{"compound": "Mo", "space_group": "Im-3m", "system": "W-F pair (W on Mo's site and F off-centre on a vacant Mo site), 108-site supercell, 4.17 Å apart, on lattice sites 3.15 Å apart, sharing no host neighbours, F beside 5 Mo", "method": "r2SCAN", "change in relaxation volume upon pair formation [Å^3]": 0.0, "largest displacement among the host lattice atoms [Å]": 0.08, "Bader charge on W [e]": -0.24, "shortest tungsten-molybdenum distance [Å]": 2.72, "offset Δr(W) from the lattice site [Å]": 0.04, "Bader charge on F [e]": -0.79}
{"compound": "Cu", "space_group": "Fm-3m", "system": "Ni-Cl pair (Ni on Cu's site and Cl on Cu's site), 108-site supercell, 2.24 Å apart, on lattice sites 2.53 Å apart, sharing 4 host neighbours", "method": "r2SCAN", "change in relaxation volume upon pair formation [Å^3]": 0.0, "largest displacement among the host lattice atoms [Å]": 0.11, "Bader charge on Ni [e]": 0.03, "shortest nickel-copper distance [Å]": 2.46, "offset Δr(Ni) from the lattice site [Å]": 0.07, "Bader charge on Cl [e]": -0.60}
{"compound": "Ru", "space_group": "P63/mmc", "system": "C-F pair (interstitial C and F off-centre on a vacant Ru site), 96-site supercell, 4.79 Å apart, sharing no host neighbours, C beside 6 Ru, F beside 3 Ru", "method": "r2SCAN", "change in relaxation volume upon pair formation [Å^3]": -0.8, "largest displacement among the host lattice atoms [Å]": 0.29, "Bader charge on C [e]": -0.80, "shortest carbon-ruthenium distance [Å]": 1.92, "Bader charge on F [e]": -0.68, "shortest fluorine-ruthenium distance [Å]": 2.16}